| formula | symmetry | system | method | remark | surface energy [J/m²] |
|---|---|---|---|---|---|
| L12 AgCu3 (111) surface | Pm-3m | d_slab = 6.4 Å | HSE06 | doubtful: it includes the strain energy of another functional's geometry | 1.12 |
| IrInO4 (001) surface | P21/c | d_slab = 13.1 Å | r2SCAN+SOC | doubtful: it includes the strain energy of another functional's geometry | 1.50 |
| Ca2Pd2Cu (100) surface | Fdd2 | d_slab = 7.2 Å | vdW-DF-cx | doubtful: it includes the strain energy of another functional's geometry | 1.36 |
| Ta2S3 | P21/m | (110) surface, 8.6 Å film | r2SCAN+SOC | doubtful: it includes the strain energy of another functional's geometry | 1.47 |
| CdZnSe2 (11-20) surface | R3m | d_slab = 10.3 Å | MACE-MPA-0 (machine-learned potential) | - | 0.24 |
| Cs2PbSbH (010) surface | P21/m | d_slab = 11.6 Å | PET-MAD-S 1.6 (machine-learned potential) | - | 0.33 |
| La3Co3Bi (0001) surface | P63/m | d_slab = 4.2 Å | SevenNet-l3i5 (machine-learned potential) | - | 0.60 |
| Pt2Au (100) surface | I4/mmm | d_slab = 4.2 Å | HSE06 | doubtful: it includes the strain energy of another functional's geometry | 1.72 |